Calculated properties

We ran r²SCAN+rVV10 and r²SCAN on silicon ditelluride (I-42d, No. 122) (remark: signs depend on the cell's orientation) and found that its piezoelectric coefficient d14 is -1.0 pC/N and its piezoelectric coefficient d36 is 10.9 pC/N.
When ScCu2LaO2Se2 (P4mm, No. 99) is calculated with r2SCAN meta-GGA, the mean polar LO phonon energy is 30 meV.
When NbSe3 (P21/m) is calculated with DFT (PBEsol), the electron-phonon coupling strength is 0.46, the percentage of the electron-phonon coupling constant λ from the three lowest branches is 24 %, the superconducting transition temperature is 0.61 K, the T_c (anisotropic) is 1.5 K, the T_c^McMillan is 0.71 K and the Tc (Allen-Dynes) is 0.73 K. Measurements on it find a superconducting temperature of 0.9 K (filamentary superconductivity, compacted powder).
When conduction electrons in Ag2BaO4 (I4_1/a, No. 88) is calculated with r²SCAN + spin-orbit coupling (remark: The undoped crystal's own electrons and holes change the coefficient by 10 μV/K or more up to 10¹⁹ per cm³ at 900 K, and the second set's often at heavier doping and lower temperature too. Those values hang on the gap, and on giving electrons and holes the same relaxation time. r2SCAN usually makes a gap too narrow. HSE06 gives these bands a gap of 2.45 eV; The electrons are so heavy that they may hop rather than move in bands, which the calculation assumes), the max. power factor/τ (T = 300 K) is 8.6 ×10¹⁰ W/(m K² s), the max. power factor/τ (T = 600 K) is 11 ×10¹⁰ W/(m K² s) and the max. power factor/τ (T = 900 K) is 14 ×10¹⁰ W/(m K² s).